Calculated properties

Crystal & Case & Functional & Remark & Result \\
\hline
rutile TiO$_{2}$ & Hg$_\text{Ti}$ defect, total magnetic moment 0 μB for q = 0 and 1 μB for q = -1, metastable configuration at q = 0 & HISS & one charge is never the lowest (negative U); depends on the cell's size; such barriers missed their lab check, and real ones can be far lower & classical barrier to electron trapping by the defect in charge state 0, from configuration-coordinate curves 0.60 eV; non-radiative electron-capture barrier by Marcus theory, starting from charge state 0 0.73 eV \\
amorphous hydrogenated silicon with 10 at.% hydrogen content (simulated as H$_{12}$Si$_{108}$) & reaction Si-H + CH3OH → Si-OCH3 + H2 of one molecule with one Si-H bond, selected Si–H bond, r = 1.5 Å, low TS energy, Si (attacked) 1.50 Å from H and 2.32, 2.36, 2.37 Å from its Si neighbours, H (leaving) bound to 1 Si & r²SCAN+rVV10 & a learned potential made the glass; other bonds change too; some cells of the glass have a lower form & zero-point vibrational energy correction for the pre-reactive complex with respect to the separated molecule and glass 0.07 eV \\